the reaction cyclo[C(C(C)(CH3))CCC(C)CHCH]* → CH3C(C)C(CC)CHCHCC* on Ru(0001) was studied in rev-vdW-DF2, where its C-C distance in the transition state (breaking bond) equals 1.98 Å, its magnitude of the transition state's imaginary frequency (rigid slab) equals 334 cm-1, its net Bader charge on the adsorbate in the transition state equals -1.65 e and its zero-point correction to the forward barrier equals -0.11 eV.
Within rev-vdW-DF2, the reaction cyclo[C(C)CCHCHCH]* → CCHCHCHCC* on Ir(111) is found to have a C-C distance in the transition state (breaking bond) of 1.96 Å, a magnitude of the transition state's imaginary frequency (rigid slab) of 429 cm-1, a net Bader charge on the adsorbate in the transition state of -0.61 e and a zero-point correction to the forward barrier of -0.07 eV.
scission of surface-bound CH$_{3}$CO into surface-bound CH$_{3}$ and CO on Rh(111) was studied in rev-vdW-DF2, where its C-C distance in the transition state (breaking bond) equals 1.87 Å, its magnitude of the transition state's imaginary frequency (rigid slab) equals 478 cm-1, its net Bader charge on the adsorbate in the transition state equals -0.37 e and its zero-point correction to the forward barrier equals -0.10 eV.
Within rev-vdW-DF2, *CHCHCH → *C$_{2}$H$_{2}$ + *CH on NiSi(111) (Ni/Si-terminated, Si precoverage 13.0 nm⁻²) (1.16 nm² cell) is found to have a C-C distance in the transition state (breaking bond) of 2.60 Å, a magnitude of the transition state's imaginary frequency (rigid slab) of 170 cm-1, a net Bader charge on the adsorbate in the transition state of -3.08 e and a zero-point correction to the forward barrier of -0.11 eV.
Within rev-vdW-DF2, the reaction ring-C6* → chain-C6* on Si-terminated tetragonal MoSi2(112) (chain-C6: a chain of bare carbon atoms, ring-C6: a ring of bare carbon atoms) (remark: the surface itself rearranges) is found to have a C-C distance in the transition state (breaking bond) of 2.25 Å, a magnitude of the transition state's imaginary frequency (rigid slab) of 269 cm-1, a net Bader charge on the adsorbate in the transition state of -3.93 e and a zero-point correction to the forward barrier of -0.07 eV.
Within rev-vdW-DF2, scission of surface-bound CH$_{3}$CO into surface-bound CH$_{3}$ and CO on Mo(111) is found to have a C-C distance in the transition state (breaking bond) of 2.00 Å, a magnitude of the transition state's imaginary frequency (rigid slab) of 360 cm-1, a net Bader charge on the adsorbate in the transition state of -1.01 e and a zero-point correction to the forward barrier of -0.09 eV.